DFT results

Task: estimate the SOGGA result for ZnCdMg2O4 (space group P3m1, no. 156).
Answer: electron effective mass m* 0.23 m_0